Q: What does optB88-vdW//rev-vdW-DF2 give for the splitting of surface-bound Al(N(CH3)2)2(Me-amd) into the adsorbates Al(N(CH3)2)2 and Me-amd on IrAl(110) terminated by a mixed Al–Ir layer (Me-amd: N,N'-dimethylacetamidinate) (remark: this method puts whole depositions too far uphill)?
A: The reaction energy with each species adsorbed separately is -0.15 eV.

Q: What does optB88-vdW//r²SCAN+rVV10 give for HfCl4 adsorbed on a full inhibitor layer of 1,3-diisopropylimidazol-2-ylidene (bound by IiPr + H* → C9H17N2*; 0.7 per nm²) on non-crystalline SiO2 with 4.1 surface OH groups per square nanometer (in-plane cell area 1.45 nm²) (remark: not checked against measurements; includes a rearrangement of the surface; one patch of a glass that a learned potential made; the slab has a lower form)?
A: The adsorption energy of the intact molecule, negative when bound is -2.37 eV.

Task: estimate the PBE0-D3(BJ) result for the gas-phase reaction Lu(NEtMe)3 → Lu(NEtMe)2 + NEtMe.
Answer: r(Lu-N), leaving ligand, reactant geometry 2.117 angstrom, Wiberg-Mayer bond order to the leaving group (total) 0.90, relaxed force constant of the dissociating bond 231 N/m, net charge on the dissociating ligand in the undissociated reactant from Bader analysis -0.68 e and vertical bond dissociation energy, electronic energy only 348 kJ mol⁻¹

Q: What does r²SCAN give for gadolinium-doped Hf0.5Zr0.5O2 in the polar Pca2_1 phase, Gd on 6.25% of cation sites with compensating V_O on 1.56% of O sites ((111)-oriented film at -2% biaxial strain, single Hf15Zr15Gd2O63 special quasirandom structure, lowest unconstrained polarization-switching path found for 32 formula units) (remark: not checked against measurements)?
A: The polarisation switching barrier is 33.8 meV per formula unit.

Task: estimate the r²SCAN+rVV10//PBE0-D3(BJ) result for the gas-phase reaction Ru(MeCp)2 → Ru(cyclo[C(CH2)CHCHCHCH])(MeCp) + H (remark: not checked against measurements).
Answer: reaction enthalpy Δ_rH at T = 298 K 359.7 kJ mol⁻¹

Task: estimate the GGA-PBEsol result for anatase TiO2 ((112) film at -1% biaxial strain, space group C2/c, the ideal anatase cell's axes a ≤ b) (remark: the same calculation in r2SCAN+rVV10 missed its lab check; r2SCAN+rVV10 missed a lab check of how strain shifts anatase's soft mode).
Answer: wavenumber of the soft transverse optical phonon polarised along a 225 cm^-1, b-axis soft-mode frequency 225 cm^-1, wavenumber of the soft transverse optical phonon polarised along c 332 cm^-1, soft-mode fraction of the ionic dielectric constant along a 0.43, Δε_soft/ε_ion along b 0.43 and soft-mode fraction of the ionic dielectric constant along c 0.99

Q: What does ωB97M-V//ωB97X-D3(BJ) give for the gas-phase dissociation MnO(OH)⁻ → Mn(OH)⁻ + O (remark: not checked against measurements)?
A: The 0 K dissociation energy is 4.99 eV.

Q: What does rev-vdW-DF2//r²SCAN+rVV10 give for (cyclopentadienyl)tris(dimethylamido)hafnium adsorbed on a full inhibitor layer of HCOOH (bound by HCOOH → CHO2* + ½ H2; 7.4 per nm²), less one molecule per cell, on bare W(110) surface (in-plane cell area 1.48 nm²) (remark: not checked against measurements)?
A: The adsorption energy of the intact molecule, negative when bound is -0.86 eV.

Q: What does BEEF-vdW on rescaled rev-vdW-DF2 geometries give for Mo substituting for one Cu atom at a depth of 3.5 Å in Al-terminated θ-CuAl2(001) (remark: the same calculation in rev-vdW-DF2 missed its lab check on pure metals)?
A: The reaction energy ΔE for host + Mo(s) → Mo-substituted host + Cu(s) is 1.21 eV.

Task: estimate the HISS result for interstitial H near the interface of amorphous HfO2 on monolayer MoS2 (5.4 Å into the amorphous HfO2 from interface 2, bonded to 1 O at charge +1, bonded to 3 Hf at charge -1, Fermi level at the VBM of monolayer MoS2, against H2 molecules) (remark: one site in one model; not checked against measurements).
Answer: E^f (q = +1) -2.78 eV and E^f (q = -1) 3.80 eV

Task: estimate the rev-vdW-DF2 result for CHCCHCCHCO adsorbed on the Ru (0001) facet.
Answer: net charge of the adsorbed species by Bader analysis -1.39 e, work-function difference between the surface with and without the adsorbate, one adsorbate per 1.02 nm² -0.43 eV and largest harmonic frequency of the adsorbed species 3036 cm^-1

Q: What does DFT-LDA give for Sr-Ti co-doped wurtzite GaN with 12.5% Sr and 12.5% Ti on the cation sites (stress-free, Ga36Sr6Ti6N48 SQS supercell, one configuration) (remark: not checked against measurements)?
A: The c-axis longitudinal acoustic velocity with piezoelectric stiffening is 7.07 km/s.

Q: What does PBE0-D3(BJ)//ωB97X-D3(BJ) give for cleavage of the Y(OH)–OH bond in gas-phase Y(OH)2 (remark: not checked against measurements)?
A: The 0 K bond dissociation energy is 5.00 eV.

Q: What does HSE06 ΔSCF on r²SCAN geometries give for a Zn atom (neighbours O at 1.90, 1.91, 1.99 and 2.22 Å; nearest metal Zn at 2.68 Å; 2.7 Å from the defect) at an O vacancy (charge +2; the missing O was bonded to 2 Ga and 1 Zn; nearest metals Ga at 2.1 Å, Ga at 2.7 Å, Zn at 2.7 Å, Ga at 3.4 Å and Zn at 3.9 Å) in amorphous InGaZnO4 (cooled at 270 K/ps) (remark: not checked against measurements; a learned potential made the glass; without the cell's charged background, about 0.2 eV higher per unit of positive charge)?
A: The Zn 2p XPS binding energy shift vs. the mean over Zn atoms in the defect-free film is 0.33 eV.

Task: estimate the r²SCAN+rVV10 result for polar orthorhombic (Pca21) HfO2 with Al on 6.25% of the cation sites and compensating vacancies on 1.56% of the O sites ((111) film at 0% biaxial strain, one quasi-random Hf30Al2O63 cell, uniform polarization reversal with oxygen crossing the cation planes, through Pbcm).
Answer: transition-state cell volume normalised by the number of cation sites 32.24 Å^3 and calculated bandgap energy (at the transition state) 4.03 eV

Task: estimate the HSE06-D3//r²SCAN+rVV10 result for MeSO3H adsorbed on 4H-SiC(0001), with one OH on each top Si atom (coverage 1.02 per nm², intact) (remark: not checked against measurements; an idealized termination).
Answer: adsorbate binding energy E_b (more negative = stronger binding) -0.81 eV

Q: What does rev-vdW-DF2//r²SCAN+rVV10 give for the etch step ClF3(g) → Cl (on 3 Ir) + 3 F (each on 1 Ir) (ClF3 breaking its Cl-F bond) on bare Ir(111) (1.02 nm² cell) (remark: not checked against measurements)?
A: The reaction energy from the separated reactants to the product is -6.45 eV.

Task: estimate the ωB97M-V//ωB97X-D3(BJ) result for the gas-phase dissociation SnF4(PMe3)⁻ → SnF3(PMe3)⁻ (as loosely held pieces) + F (remark: not checked against measurements).
Answer: 0 K dissociation energy 2.66 eV

Q: What does r²SCAN give for an O atom (bonded to 1 In, 1 Ga and 1 Zn; 3.22 Å from the defect) at an O vacancy holding one H (charge -1; as H on metal; the missing O was bonded to 1 In, 1 Ga and 1 Zn; nearest metals Ga at 1.4 Å, In at 1.8 Å, Zn at 2.2 Å, In at 3.2 Å and Zn at 3.3 Å) in non-crystalline In–Ga–Zn oxide with [In]:[Ga]:[Zn] = 4:2:3 (remark: such values missed their lab check; a learned potential made the glass; it may ionize in a larger cell; metals trap two of the electrons, and in HSE06 such forms are almost never as stable as charge +1)?
A: The ¹⁷O quadrupolar coupling constant C_Q is 3.30 MHz and the quadrupolar asymmetry parameter η_Q is 0.04.

Task: estimate the LAK on r²SCAN geometries result for a Zn atom (neighbours O at 1.89, 1.92, 1.95 and 2.09 Å; nearest metal Ga at 2.91 Å; 2.39 Å from the defect) at interstitial H (charge +1; as a hydroxyl; nearest metals Zn at 2.4 Å, Zn at 2.6 Å, In at 2.7 Å, In at 2.7 Å and In at 2.8 Å) in non-crystalline In–Ga–Zn oxide with [In]:[Ga]:[Zn] = 2:2:1 (remark: such values missed their lab check; a learned potential made the glass).
Answer: nuclear quadrupole coupling constant C_Q of ⁶⁷Zn 26.3 MHz and quadrupolar asymmetry parameter η_Q 0.29

Task: estimate the r²SCAN+rVV10 result for a free-standing (101) film of 8 cation layers cut from tetragonal (P42/nmc) ZrO2 (indexed on a 3.6 × 3.6 × 5.2 Å cell, in-plane lattice relaxed, with areas as cut, bare) (remark: this method missed its lab check).
Answer: interlayer relaxation between cation layers 1 and 2 relative to the bulk (numbered from the surface, averaged over both faces) 0.3 %, interlayer relaxation between cation layers 2 and 3 relative to the bulk (numbered from the surface, averaged over both faces) 2.4 %, interlayer relaxation between cation layers 3 and 4 relative to the bulk (numbered from the surface, averaged over both faces) 2.7 % and interlayer relaxation between cation layers 4 and 5 relative to the bulk (numbered from the surface, averaged over both faces) 2.7 %

Task: estimate the r²SCAN+rVV10 result for polar orthorhombic (Pca2_1) ZrO2, Y on 6.25% of cation sites, Sc on 6.25% of cation sites, compensating O vacancies on 3.12% of O sites (zero stress, single Zr28Y2Sc2O62 SQS, lowest-energy unconstrained switching path found, 32 f.u. reversed) (remark: a more distorted form of the stress-free polar phase is lower).
Answer: transition-state cell volume normalised by the number of cation sites 34.16 Å^3 and calculated bandgap energy (at the transition state) 4.15 eV

Q: What does r²SCAN ΔSCF give for a Zn atom (neighbours O at 2.04, 2.04, 2.07 and 2.08 Å; H at 1.68 Å; nearest metal Zn at 2.72 Å; 1.68 Å from the defect) at interstitial H (charge -1; as H on metal; nearest metals Zn at 1.7 Å, Zn at 1.7 Å, Zn at 2.6 Å, In at 3.0 Å and Zn at 3.1 Å) in a-InZnO (In:Zn = 1:3) (remark: not checked against measurements; a learned potential made the glass; usually not the lowest form at this charge; includes a lasting rearrangement of the glass; without the cell's charged background, about 0.2 eV higher per unit of positive charge)?
A: The Zn 2p XPS binding energy shift vs. the mean over Zn atoms in the defect-free film is -0.25 eV.

Q: What does RPBE//rev-vdW-DF2 give for CH3CH(CH3)NC(CH2)NCH(CH3)CH3 adsorbed on Si-terminated CoSi2(111) (remark: the same calculation in rev-vdW-DF2 missed its lab check)?
A: The ΔE_f (vs. CH4(g), NH3(g), H2(g)) is 9.33 eV.

Q: What does optB88-vdW//r²SCAN+rVV10 give for the reaction [C2H3O2]* + Ru(tmm)(CO)3 → [C2H3O2]Ru(tmm)(CO)2* + CO (Ru(tmm)(CO)3 = tricarbonyl(trimethylenemethane)ruthenium) at a full inhibitor layer of acetic acid (bound by AcOH + OH* → C2H3O2* + H2O; 5.6 per nm²), less one molecule per cell, on Cu2O(100) with a bridging OH density of 5.6 nm⁻², as a model of the native oxide on Cu (in-plane cell area 1.43 nm²) (remark: not checked against measurements)?
A: The final-state energy with products adsorbed, relative to reactants at infinite separation is 0.78 eV and the energy of the separated products relative to the separated reactants is 0.91 eV.

Q: What does r²SCAN+rVV10 give for the band of the bend of SiH bonded to two Cl and Si (2 modes per cell) at the reacting site after the step SiH2Cl2(g) → SiHCl2* + H* (at two neighbouring top atoms (bare Si and bare Si)) on otherwise hydrogen-terminated Si(111) surface (1.2 nm² per periodic cell) (remark: not checked against measurements; this method's intensities are noisy on Si and Ge, and weak ones by twofold or more; the product may have lower forms)?
A: The IR intensity per cell with the field normal to the surface is 63 km/mol.

Q: What does B2GP-PLYP-D3(BJ)//ωB97X-D3(BJ) give for the gas-phase dissociation Hf(MeCp)2Me(OMe) → Hf(MeCp)Me(OMe) + MeCp (remark: not checked against measurements)?
A: The 0 K bond dissociation energy is 4.27 eV.

Q: What does DLPNO-CCSD(T)/CBS//B3LYP-D4 plus ωB97M-V/SMD solvation give for Si–Si bond scission by HF2⁻ in water for the silicon model cluster SiH(OH)2–SiH3 (with 3 extra explicit water molecules and 1 M etchant, via an associative route) (remark: this method missed its lab check)?
A: The activation free energy at 25 °C (largest rise from the reactants or any earlier minimum) is 58.4 kJ mol⁻¹ and the log10 of the Eyring rate constant per bond (s⁻¹) at 25 °C and 1 M etchant is 2.6.

Task: estimate the a mean-field microkinetic model on r²SCAN+rVV10//rev-vdW-DF2 (worse than guessing on published processes) result for thermal ALD of Mo on Mo(110) from MoF6, then CH3CH(CH3)OH (doses: 10 Pa for 2 s then 100 Pa for 10 s, with 5 s purges) (remark: this model missed its lab check; no growth of Mo, with solid MoF3 favoured; that may be false, as this functional puts deposition too far uphill).
Answer: net Mo atom uptake per ALD cycle at 100 °C 0.00 atoms/nm², net Mo atom uptake per ALD cycle at 200 °C 0.00 atoms/nm², net Mo atom uptake per ALD cycle at 300 °C 0.00 atoms/nm² and net Mo atom uptake per ALD cycle at 400 °C 0.00 atoms/nm²

Task: estimate the PBEsol on r²SCAN+rVV10 geometries result for a wurtzite Al0.67Sc0.33N(0001) capacitor with short-circuited Ir(111) electrodes (8-cation-layer monodomain film, zigzag-chain ordering of the minority cation, abrupt interfaces, face-centered cubic iridium strained to match) (remark: the same calculation in HSE06 missed its lab check).
Answer: electron barrier height for polarization directed away from the interface 1.27 eV, Schottky barrier for electrons Φ_Bn (P toward the contact) 1.69 eV, hole Schottky barrier height with polarization pointing away from the interface 1.57 eV and hole SBH at the interface on the head side of the polarization vector 1.15 eV

Q: What does LAK + Boltzmann transport with a constant relaxation time give for BNaPt3 (space group P6/mmm) (r2SCAN-optimized geometry) (remark: the same calculation in r2SCAN missed its lab check on Hall coefficients for a constant mean free path; a component's sign depends on the scattering that is assumed)?
A: The normal Hall coefficient at 295 K (low field along a, negative for n-type conduction) is -0.903 ×10⁻¹⁰ m³/C, the R_H (ordinary, B → 0, B ∥ c, T = 295 K, negative if electron-like) is -1.02 ×10⁻¹⁰ m³/C and the direction-averaged ordinary low-field Hall coefficient R_H at 295 K (negative for electrons) is -0.941 ×10⁻¹⁰ m³/C.

Q: What does PBE0-D3(BJ)/SMD//B3LYP-D4 with no outer waters give for the aqueous equilibrium [Hg(H2O)6]²⁺ + C2H8N2 ⇌ [Hg(C2H8N2)(H2O)3]²⁺ + 3 H2O (ligand, in any protonation state: ethylenediamine) (remark: the same calculation in ωB97M-V/SMD missed its lab check; the method's mean absolute error on like measurements is 8.8 log units)?
A: The common logarithm of the equilibrium binding constant at 25 °C is 19.4.